Q: What does RPBE ΔSCF on r2SCAN+rVV10 geometries give for a surface Al atom (bonded to 9 Al, and to 2 O of the adsorbate; 0.1 Å above the adsorbate-free surface's top heavy atom) beside the adsorbed product of the step O2 → O* + O* (O2 dissociates at its O-O bond) on pristine aluminum (111) substrate (at a coverage of 0.91/nm²) (remark: its lab check passed, but had no case like this; the product may have lower forms)?
A: The Al 2p3/2 core-level binding energy (CLBE, Fermi-level reference, aligned to one measured peak) is 73.56 eV and the Al 2p3/2 core-level shift with respect to the substrate line is 0.92 eV.

Q: What does HSE06 ΔSCF on r2SCAN+rVV10 geometries give for a surface Al atom (bonded to 5 O, and to Cl of the adsorbate; 1.7 Å below the adsorbate-free surface's top heavy atom; one of 2 alike) beside intact adsorbed HfCl4 on hydroxylated α-Al2O3(1-102), with 4.1 terminal OH and 4.1 bridging OH per nm² (coverage 0.82 per nm²) (remark: its lab check passed, but had no case like this; its calibration, in a metal, may not carry over; a bond of the surface opens)?
A: The Al 2p3/2 binding energy (referenced to the vacuum level of the adsorbate-free surface, calibrated to one measured line) is 78.98 eV.

Q: What does r2SCAN ΔSCF on r2SCAN+rVV10 geometries give for a surface Al atom (bonded to 3 N, and to O of the adsorbate; level with the adsorbate-free surface's top heavy atom; one of 5 alike) beside reacted W(CO)6 (split into C6O5W (on Al and N) and O (on Al)) on clean (10-10) surface of AlN (at a coverage of 1.08/nm²) (remark: its lab check passed, but had no case like this; its calibration, in a metal, may not carry over; other products may be lower)?
A: The Al 2p3/2 binding energy (referenced to the vacuum level of the adsorbate-free surface, calibrated to one measured line) is 78.15 eV.